First-principles data

Compound & Symmetry & Case & Theory & Remark & Result \\
\hline
ThGeF$_{8}$ & P2$_{1}$/m, monoclinic & - & r2SCAN+rVV10 & - & E$_{f}$ -3.6 eV/atom \\
Ni$_{3}$Li$_{2}$F$_{12}$ & R$\bar{3}$, rhombohedral & element: Li & r2SCAN & - & avg. E$_{bind}$ of Li in the lattice 6.98 eV/atom; average voltage for full Li extraction 6.98 V; volume expansion on Li insertion, relative to the empty host -3.0 %; decomposition energy after full lithium extraction (negative if stable) 30 meV atom⁻¹; V$_{avg}$ for complete Li removal 6.98 V \\
BaFeCu2As2 & Cmcm & - & PBE & - & V/N 20 Å3/atom \\
Sr2HfSiO6 & Fm-3m & - & r2SCAN & - & calculated band gap E$_{g}$ 4.9 eV \\
K3FeO4 & Pnma & - & r2SCAN+U & - & E$_{f}$ -1.5 eV/atom \\
CrK$_{3}$F$_{6}$ & Fm$\bar{3}$m, cubic & - & r2SCAN+U+rVV10 & the magnetic order is undecided & maximum atomic magnetic moment μ$_{max}$ 2.39 μB; J$_{s}$ 0.21 T; energy change from FM to the most stable non-FM ordering 0.0 meV per magnetic atom \\
BiBaKCl$_{6}$ & P$\bar{3}$1c, trigonal & - & r2SCAN+rVV10 & - & V/N 34 Å3/atom \\
BaSr(O2)2 & P4/mmm & - & HSE06 & - & V/N 15 Å3/atom \\